DFT results

ferroelectric orthorhombic hafnia, H–C complex (H_i–C_O), charge 0, spin 1/2, on the O site with 3 Hf at a mean 2.10 Å, about C1 symmetry, nucleus: O with 3 Hf at 2.04 to 2.19 Å, 2.62 Å from the atom with the most spin
functional: DD-PBE0 on HSE06 geometries
remark: this charge is never the stable one; the electron may be partly the host's own
isotropic hyperfine interaction with the oxygen-17 nucleus: -20.8 MHz
¹⁷O dipolar hyperfine coupling T (A∥ = a_iso + 2T): -9.20 MHz
¹⁷O NQCC: 1.46 MHz
net unpaired spin inside the atomic Voronoi polyhedron: 0.055 electrons

corundum (aluminum oxide), Mg–Ge complex (Mg_Al–Ge_Al), charge +1, spin 1/2, about C1 symmetry, nucleus: O with 4 Al at 1.86 to 1.97 Å, 2.45 Å from the atom with the most spin
functional: DD-PBE0 on HSE06 geometries
remark: HSE06, which gave the structure, may spread the hole too far
isotropic hyperfine interaction with the oxygen-17 nucleus: -10.4 MHz
¹⁷O dipolar hyperfine coupling T (A∥ = a_iso + 2T): -12.4 MHz
¹⁷O NQCC: 2.55 MHz
net unpaired spin inside the atomic Voronoi polyhedron: 0.067 electrons

monoclinic ZrO2 [P21/c], Cl on O's site next to Mg on Zr's site, charge 0, spin 1/2, on the O site with 3 Zr at a mean 2.09 Å, about C1 symmetry, nucleus: O with 3 Zr at 2.06 to 2.17 Å, 2.56 Å from the atom with the most spin
functional: HSE
remark: this charge is never the stable one
isotropic hyperfine interaction with the oxygen-17 nucleus: -14.5 MHz
¹⁷O dipolar hyperfine coupling T (A∥ = a_iso + 2T): -13.8 MHz
net unpaired spin inside the atomic Voronoi polyhedron: 0.079 electrons
s-projected spin magnetization within the atom's PAW sphere: 0.002 electrons
p-orbital spin population in the atom's PAW sphere: 0.071 electrons

ordered Hf0.5Zr0.5O2 [Pc, monoclinic], Si–C complex (Si_Hf–C_O), polar orthorhombic phase, Hf and Zr in alternate (001) planes, charge +1, spin 1/2, on the O site with 2 Hf and 1 Zr at a mean 2.11 Å, about C1 symmetry, nucleus: O with 2 Zr at 2.02 to 2.16 Å and 1 Hf at 2.08 Å, 2.78 Å from the atom with the most spin
functional: r2SCAN on HSE06 geometries
remark: in a test radical the isotropic part was over 25% off the all-electron value
isotropic hyperfine interaction with the oxygen-17 nucleus: -10.4 MHz
¹⁷O dipolar hyperfine coupling T (A∥ = a_iso + 2T): -3.98 MHz